First-principles data

At the r²SCAN level, K2MgSn (space group P21/m) (non-spin-polarized) shows a mass per unit volume of 2.47 g/cc and a crystal binding energy relative to isolated atoms of 1.91 eV per atom.
At the r²SCAN level, Co3CdN (space group Pm-3m) shows a mass per unit volume of 9.03 g/cc, an energy above the lowest-energy combination of other phases of 77 meV atom⁻¹, a crystal binding energy relative to isolated atoms of 3.91 eV per atom and an electronic DOS g(EF) of 0.54 per eV per atom.
According to r²SCAN, TiVGe (space group I4/mmm) has a mass per unit volume of 6.30 g/cc, an energy above the lowest-energy combination of other phases of -28 meV atom⁻¹, a crystal binding energy relative to isolated atoms of 5.05 eV per atom and an electronic DOS g(EF) of 0.44 per eV per atom.
At the r2SCAN+rVV10 level, Ag2SnTe2Se (space group Cmc21) shows a mass per unit volume of 5.96 g/cc, an energy above the lowest-energy combination of other phases of 56 meV atom⁻¹ and a crystal binding energy relative to isolated atoms of 3.05 eV per atom.
At the r2SCAN+rVV10 level, CaCdTe2 (space group Pna21) shows a mass per unit volume of 5.60 g/cc, an energy above the lowest-energy combination of other phases of 97 meV atom⁻¹ and a crystal binding energy relative to isolated atoms of 3.26 eV per atom.
At the r²SCAN level, GeNb6O16 (space group P-1) shows a mass per unit volume of 5.19 g/cc, an energy above the lowest-energy combination of other phases of 9 meV atom⁻¹ and a crystal binding energy relative to isolated atoms of 6.57 eV per atom.
At the r2SCANh level, FrRb11(OCN)11(SCN) (space group P1) shows a mass per unit volume of 3.07 g/cc.
At the r²SCAN level, aluminum arsenate (space group P-1) shows a mass per unit volume of 4.09 g/cc, an energy above the lowest-energy combination of other phases of 21 meV atom⁻¹ and a crystal binding energy relative to isolated atoms of 5.12 eV per atom. When AlAsO4 (trigonal, P3121) is measured, the density is 3.36 g/cm³ (293 K, X-ray density).
At the LDA level, tetragonal BiOBr (space group P4/nmm) shows a mass per unit volume of 8.52 g/cc and an energy above the lowest-energy combination of other phases of -106 meV atom⁻¹. In the lab, it shows a density of 8.08 g/cm³ (tetragonal, 298 K).
At the r²SCAN level, HfMnAs2 (space group P3m1) shows a mass per unit volume of 7.24 g/cc, an energy above the lowest-energy combination of other phases of 146 meV atom⁻¹ and a crystal binding energy relative to isolated atoms of 4.54 eV per atom.
At the r²SCAN level, PrCo2Ge2 (space group I4/mmm) shows a mass per unit volume of 7.94 g/cc, an energy above the lowest-energy combination of other phases of -29 meV atom⁻¹ and an electronic DOS g(EF) of 0.56 per eV per atom.
At the r²SCAN level, Sc3Co4Al (space group I4/mmm) shows a mass per unit volume of 5.73 g/cc, an energy above the lowest-energy combination of other phases of 30 meV atom⁻¹, a crystal binding energy relative to isolated atoms of 4.65 eV per atom and an electronic DOS g(EF) of 0.29 per eV per atom.
According to r2SCAN+rVV10, carbon dioxide phase V has a mass per unit volume of 3.26 g/cc, an energy above the lowest-energy combination of other phases of 365 meV atom⁻¹ and a crystal binding energy relative to isolated atoms of 5.49 eV per atom. Measurements on CO2 (dry ice, Pa-3) find a density of 1.563 g/cm³.
At the r²SCAN level, PtSO4 (space group C2/c) shows a mass per unit volume of 5.65 g/cc, an energy above the lowest-energy combination of other phases of 25 meV atom⁻¹ and a crystal binding energy relative to isolated atoms of 4.29 eV per atom.
According to r2SCAN+U, clinopyroxene CaFeGe2O6 has a mass per unit volume of 4.60 g/cc and an energy above the lowest-energy combination of other phases of 6 meV atom⁻¹.
At the r²SCAN level, HfOs (space group Pm-3m) shows a mass per unit volume of 17.93 g/cc, an energy above the lowest-energy combination of other phases of -236 meV atom⁻¹, a crystal binding energy relative to isolated atoms of 8.01 eV per atom and an electronic DOS g(EF) of 0.13 per eV per atom.
At the r2SCAN+U+rVV10 level, Cu3Si4O10(OH)2 (space group C2/c) shows a mass per unit volume of 3.65 g/cc and an energy above the lowest-energy combination of other phases of 17 meV atom⁻¹.
At the r²SCAN level, Fe2AlB2 MAB phase (non-spin-polarized) shows a mass per unit volume of 6.06 g/cc, a crystal binding energy relative to isolated atoms of 5.23 eV per atom and an electronic DOS g(EF) of 0.624 per eV per atom.
According to r²SCAN, LaLu(BO3)2 (space group Pmc21) has a mass per unit volume of 6.14 g/cc, an energy above the lowest-energy combination of other phases of 18 meV atom⁻¹ and a crystal binding energy relative to isolated atoms of 7.09 eV per atom.
At the r2SCAN+rVV10 level, CrB-type yttrium monosilicide shows a mass per unit volume of 4.50 g/cc, an energy above the lowest-energy combination of other phases of -79 meV atom⁻¹, a crystal binding energy relative to isolated atoms of 5.50 eV per atom and an electronic DOS g(EF) of 0.47 per eV per atom. In experiments on YSi (Cmcm), the density is 4.53 g/cm³ (X-ray).
According to r²SCAN, GdSn2TaV8O28 (space group Pc) has a mass per unit volume of 3.46 g/cc, an energy above the lowest-energy combination of other phases of 10 meV atom⁻¹ and a crystal binding energy relative to isolated atoms of 5.94 eV per atom.
According to r²SCAN, Ti5Si3C (space group P63/mcm) has a mass per unit volume of 4.50 g/cc, an energy above the lowest-energy combination of other phases of -9 meV atom⁻¹, a crystal binding energy relative to isolated atoms of 5.87 eV per atom and an electronic DOS g(EF) of 0.56 per eV per atom.
At the r²SCAN level, Cu5MoRe3Te16 (space group P-42m) shows a mass per unit volume of 6.41 g/cc, a crystal binding energy relative to isolated atoms of 3.30 eV per atom and an electronic DOS g(EF) of 0.19 per eV per atom.
According to r²SCAN, zirconium monogermanide (space group P213) has a mass per unit volume of 6.92 g/cc, an energy above the lowest-energy combination of other phases of 319 meV atom⁻¹, a crystal binding energy relative to isolated atoms of 5.34 eV per atom and an electronic DOS g(EF) of 0.76 per eV per atom.